Formula & Space group & Theory & Result \\
\hline
Cu$_{7}$GaSi$_{2}$ & I4/mmm & r2SCAN & partial DOS of Cu 3d states at E$_{F}$ per eV and Cu atom 0.10; partial DOS of Ga 4s states at E$_{F}$ per eV and Ga atom 0.081; partial DOS of Ga 4p states at E$_{F}$ per eV and Ga atom 0.51; partial DOS of Si 3p states at E$_{F}$ per eV and Si atom 0.42 \\
Ti$_{8}$ON$_{3}$ & C2/m & r2SCAN & partial DOS of Ti 3d states at E$_{F}$ per eV and Ti atom 1.11; partial DOS of O 2p states at E$_{F}$ per eV and O atom 0.075; partial DOS of N 2p states at E$_{F}$ per eV and N atom 0.12 \\
ordered VW$_{0.5}$Mo$_{0.5}$ & Fm-3m & r2SCAN & partial DOS of V 3d states at E$_{F}$ per eV and V atom 0.67; partial DOS of W 5d states at E$_{F}$ per eV and W atom 0.51; partial DOS of Mo 4d states at E$_{F}$ per eV and Mo atom 0.52 \\
Ta$_{6}$Nb$_{3}$Zn & P2$_{1}$/m & r2SCAN & partial DOS of Ta 5d states at E$_{F}$ per eV and Ta atom 0.91; partial DOS of Nb 4d states at E$_{F}$ per eV and Nb atom 0.93; partial DOS of Zn 3d states at E$_{F}$ per eV and Zn atom 0.028 \\
LaCu2In4 & Pnma & r2SCAN & partial DOS of La 5d states at E$_{F}$ per eV and La atom 0.54; partial DOS of La 4f states at E$_{F}$ per eV and La atom 0.096; partial DOS of Cu 3d states at E$_{F}$ per eV and Cu atom 0.070; partial DOS of In 5s states at E$_{F}$ per eV and In atom 0.063; partial DOS of In 5p states at E$_{F}$ per eV and In atom 0.24 \\
Ti3Co2Zn3 & P-62m & r2SCAN & partial DOS of Ti 3d states at E$_{F}$ per eV and Ti atom 0.84; partial DOS of Co 3d states at E$_{F}$ per eV and Co atom 0.30; partial DOS of Zn 3d states at E$_{F}$ per eV and Zn atom 0.014 \\
MgHfRuRh & F-43m & r2SCAN & partial DOS of Hf 5d states at E$_{F}$ per eV and Hf atom 0.59; partial DOS of Ru 4d states at E$_{F}$ per eV and Ru atom 0.62; partial DOS of Rh 4d states at E$_{F}$ per eV and Rh atom 0.33 \\
HfPtCuAl & F-43m & r2SCAN & partial DOS of Hf 5d states at E$_{F}$ per eV and Hf atom 0.61; partial DOS of Pt 5d states at E$_{F}$ per eV and Pt atom 0.19; partial DOS of Cu 3d states at E$_{F}$ per eV and Cu atom 0.14; partial DOS of Al 3p states at E$_{F}$ per eV and Al atom 0.23 \\
La$_{2}$PbSe & I4$_{1}$/amd & r2SCAN+rVV10 & partial DOS of La 5d states at E$_{F}$ per eV and La atom 0.20; partial DOS of La 4f states at E$_{F}$ per eV and La atom 0.046; partial DOS of Pb 6s states at E$_{F}$ per eV and Pb atom 0.001; partial DOS of Pb 6p states at E$_{F}$ per eV and Pb atom 0.28; partial DOS of Se 4p states at E$_{F}$ per eV and Se atom 0.028 \\
Ba$_{2}$Pd$_{6}$GaBi & C2/m & r2SCAN & partial DOS of Ba 5d states at E$_{F}$ per eV and Ba atom 0.25; partial DOS of Pd 4d states at E$_{F}$ per eV and Pd atom 0.30; partial DOS of Ga 4s states at E$_{F}$ per eV and Ga atom 0.019; partial DOS of Ga 4p states at E$_{F}$ per eV and Ga atom 0.50; partial DOS of Bi 6s states at E$_{F}$ per eV and Bi atom 0.063; partial DOS of Bi 6p states at E$_{F}$ per eV and Bi atom 0.92 \\
Ta2CSe2 & R-3m & r2SCAN+rVV10 & partial DOS of Ta 5d states at E$_{F}$ per eV and Ta atom 0.27; partial DOS of C 2p states at E$_{F}$ per eV and C atom 0.056; partial DOS of Se 4p states at E$_{F}$ per eV and Se atom 0.12 \\
Y$_{2}$Pt$_{3}$Zn$_{5}$ & Cmc2$_{1}$ & r2SCAN & partial DOS of Y 4d states at E$_{F}$ per eV and Y atom 0.77; partial DOS of Pt 5d states at E$_{F}$ per eV and Pt atom 0.15; partial DOS of Zn 3d states at E$_{F}$ per eV and Zn atom 0.007 \\
NiRhP$_{6}$ & C2/m & r2SCAN & partial DOS of Ni 3d states at E$_{F}$ per eV and Ni atom 0.87; partial DOS of Rh 4d states at E$_{F}$ per eV and Rh atom 0.32; partial DOS of P 3p states at E$_{F}$ per eV and P atom 0.22 \\
V2Rh9Cu & P4/mmm & r2SCAN & partial DOS of V 3d states at E$_{F}$ per eV and V atom 0.79; partial DOS of Rh 4d states at E$_{F}$ per eV and Rh atom 0.76; partial DOS of Cu 3d states at E$_{F}$ per eV and Cu atom 0.34 \\
Pt$_{2}$CuGe$_{4}$ & R-3m & r2SCAN & partial DOS of Pt 5d states at E$_{F}$ per eV and Pt atom 0.21; partial DOS of Cu 3d states at E$_{F}$ per eV and Cu atom 0.19; partial DOS of Ge 4s states at E$_{F}$ per eV and Ge atom 0.077; partial DOS of Ge 4p states at E$_{F}$ per eV and Ge atom 0.35 \\
Ta$_{5}$Cu & Cmmm & r2SCAN & partial DOS of Ta 5d states at E$_{F}$ per eV and Ta atom 0.98; partial DOS of Cu 3d states at E$_{F}$ per eV and Cu atom 0.23 \\